{"formula": "InGaZnO4 (R3m) with Ti on 4% of the Ga sites (4.9×10²⁰ cm⁻³)", "case": "crystal with Ga and Zn in separate layers, periodic array of neutral dopants, at the undoped r2SCAN lattice, site symmetry 3m", "xc": "r2SCAN", "remark": "not checked against measurements", "mean radius R1 of the first coordination shell of Ti [angstrom]": 1.906, "d_min(Ti–NN) [angstrom]": 1.868, "maximum nearest-neighbour distance of Ti [angstrom]": 1.975, "distance of Ti from the ideal lattice position [angstrom]": 0.01, "mean undoped-host bond length at the substitution site [angstrom]": 1.932}
{"formula": "an adlayer of NH2 on Mo(110)", "case": "1.12 nm² cell", "xc": "rev-vdW-DF2", "work function Φ at 10.7 nm⁻² [eV]": 2.53, "layer-averaged Bader charge of the adsorbates at a surface density of 10.7 nm⁻² [e]": -0.55, "work function Φ at 12.5 nm⁻² [eV]": 2.38, "layer-averaged Bader charge of the adsorbates at a surface density of 12.5 nm⁻² [e]": -0.54, "work function Φ at 14.3 nm⁻² [eV]": 2.18, "layer-averaged Bader charge of the adsorbates at a surface density of 14.3 nm⁻² [e]": -0.53}
{"formula": "Ni13Ga9", "sg": "C2/m, monoclinic", "case": "r2SCAN-optimized geometry with lattice parameters b < c < a", "xc": "HSE06 + Boltzmann transport with a constant mean free path", "remark": "not checked against measurements", "three-axis average of the transverse orbital MR at a field-mean free path product of 100 T nm [%]": 3.2, "three-axis average of the transverse orbital MR at a field-mean free path product of 1000 T nm [%]": 70, "longitudinal orbital MR ratio [ρ(B) − ρ(0)]/ρ(0) at Bℓ = 100 T nm, three-axis mean [%]": 1.7, "longitudinal orbital MR ratio [ρ(B) − ρ(0)]/ρ(0) at Bℓ = 1000 T nm, three-axis mean [%]": 26}
{"formula": "amorphous InGaZnO4 cooled from the melt at 270 K/ps", "case": "O atom (bonded to 2 In and 1 Ga; 3.30 Å from the defect) at interstitial H (charge +1; as a hydroxyl; nearest metals Zn at 2.4 Å, Zn at 2.5 Å, Ga at 2.6 Å, In at 2.8 Å and Zn at 2.8 Å)", "xc": "r2SCAN", "remark": "such values missed their lab check; a learned potential made the glass; includes a lasting rearrangement of the glass", "C_Q(¹⁷O) [MHz]": 5.00, "ηQ": 0.53}
{"formula": "OH-terminated amorphous TiO2 (4.1 OH nm⁻²)", "case": "reaction O-H* + Ru(EtCp)2 → O-Ru(EtCp)* + EtCpH (Ru(EtCp)2 = bis(ethylcyclopentadienyl)ruthenium) at a full inhibitor layer of ethanol (bound by EtOH + OH* → C2H5O* + H2O; 4.1 per nm²), less one molecule per cell,, cell footprint 1.46 nm²", "xc": "rev-vdW-DF2//r²SCAN+rVV10", "remark": "not checked against measurements; one patch of a glass that a learned potential made; the separated products may be too high", "ΔE, separated reactants → separated products [eV]": 2.16}
{"formula": "β-Si3N4", "case": "germanium substitutional on nitrogen, charge -2, spin 1/2, on the N site with 3 Si at a mean 1.74 Å, about Cs symmetry, nucleus: N with 3 Si at 1.67 to 1.83 Å, 1.83 Å from the atom with the most spin, mean of 2 alike", "xc": "HSE06", "remark": "this charge is never the stable one", "p-projected spin magnetization within the atom's PAW sphere [electrons]": 0.047}
{"formula": "amorphous indium zinc oxide with an atomic In:Zn ratio of 1:1", "case": "O atom (bonded to 1 In and 3 Zn; 2.95 Å from the defect) at an O vacancy (charge 0; the missing O was bonded to 1 In and 3 Zn; nearest metals In at 1.7 Å, Zn at 1.7 Å, Zn at 1.7 Å, Zn at 2.6 Å and Zn at 3.3 Å)", "xc": "r2SCAN", "remark": "such values missed their lab check; a learned potential made the glass; the sign means little, as η is near 1", "C_Q(¹⁷O) [MHz]": 3.01, "ηQ": 0.90}
{"formula": "Cl substituting for Al at the coincidence interface of Al-terminated θ-CuAl2(001) with Ti(0001)", "case": "one solute atom per 1.08 nm², matched at 3:15 surface cells, rotated by 15°, Ti strained by 0.1% and -3.6%", "xc": "PBEsol", "remark": "the same calculation in r2SCAN missed its lab check; an idealized interface, with no sites tried inside the Ti; the partner has distorted; the interface was relaxed in a higher electronic state; the conductor would break within itself first", "Δ(2γ_int) per solute atom in the Rice-Wang model, solute on the Ti fracture surface (negative = embrittling) [eV]": -2.20}
{"formula": "AlN (wurtzite), Ga content 16.7% and Lu content 16.7% of cation sites", "case": "σ = 0, single SQS configuration, Al32Ga8Lu8N48", "xc": "PBEsol", "remark": "not checked against measurements", "lattice parameter a [angstrom]": 3.224, "lattice constant c [angstrom]": 5.095}
{"formula": "one Zn atom on a free-standing trigonal-prismatic (1H) MoS2 monolayer missing one S atom from its upper face", "case": "as adsorbed, incident from above, supercell with 80 atoms in the sheet", "xc": "r²SCAN+rVV10", "HOMO energy referenced to vacuum at the atom-bearing face [eV]": -5.52, "LUMO level, with the atom-side vacuum level as zero [eV]": -4.72}
{"formula": "orthorhombic Pca2₁ Hf0.5Zr0.5O2", "case": "+3% biaxially strained (001) film, disorder represented by a single Hf16Zr16O64 SQS, concerted polarization flip via Pbcm as the oxygens pass between cations from one side of their plane to the other", "xc": "PBEsol", "remark": "not checked against measurements", "energy barrier for polarization reversal [meV per formula unit]": 159.3, "spontaneous polarization Ps (half the switched charge along c) [μC/cm2]": 72.6}
{"formula": "wurtzite GaN with Zn on 25% of the cation sites and W on 8.33% of the cation sites", "case": "stress-free, one quasi-random Ga32Zn12W4N48 cell", "xc": "r²SCAN+rVV10", "remark": "not checked against measurements", "lattice parameter a [angstrom]": 3.221, "lattice constant c [angstrom]": 5.223}